Calculated properties

compound; symmetry; system; method; remark; result
Rh₈ZrSb₂; No. 71; -; SG4; -; density of states within about 0.4 eV of the Fermi level 0.825 states/eV per atom
MoTlOI4; C2; sheet, 3 layers; HISS; not the ground state; ionization potential 6.40 eV
Ge5Si2C; Cmm2; neutral C vacancy, 32-atom cell; r2SCAN meta-GGA; -; largest shift of a host atom 1.782 Å
NiPt₄V₅; No. 123; (101) surface, t_film = 7.9 Å; BEEF-vdW; doubtful: it includes the strain energy of another functional's geometry; surface energy 2.45 J/m²